DFT results

HISS gives an O vacancy with added NH near the interface of monoclinic HfO2(001) on amorphous SiO2 (2.0 Å into the a-SiO2 from interface 1) (remark: one site in one model; not checked against measurements) a passivation reaction energy (negative if exothermic) exchanging atoms with N2 molecules and H2 molecules (Fermi level at mid-gap of monoclinic HfO2) of 0.01 eV and a passivation reaction energy (negative if exothermic) from NH3, releasing H2 (Fermi level at mid-gap of monoclinic HfO2) of 1.23 eV.

r²SCAN gives a Si dangling bond (backed by two N and one O) with added NH2 near the interface of Si2N2O on Si(001) (3.4 Å into the amorphous Si2N2O from interface 2) (remark: one site in one model; the site was built around H, so may be tight; a lower structure may be missing; the passivant also bonds to other atoms; not checked against measurements) a passivation reaction energy (negative if exothermic) exchanging atoms with N2 molecules and H2 molecules (Fermi level at mid-gap of Si) of -1.03 eV and a passivation reaction energy (negative if exothermic) from NH3, releasing 1/2 H2 (Fermi level at mid-gap of Si) of -0.04 eV.